First-principles data

According to hybrid DFT (HSE06), V5S8 (C2/m) has a calculated bandgap of 0.98 eV.
At the hybrid DFT (HSE06) level, In4Al2S9 (#4) shows a calculated bandgap of 3.16 eV.
According to DD-r²SCANH with spin-orbit coupling, Sr3PbSe4 (I4/mmm) has a calculated bandgap of 1.74 eV.
According to DD-r²SCANH with spin-orbit coupling, LiPa3O8 (#139) has a calculated bandgap of 4.63 eV.